Simulation summary

Ti₂MgCN₂ [#164] / r2SCAN / energy of formation: -1.34 eV/atom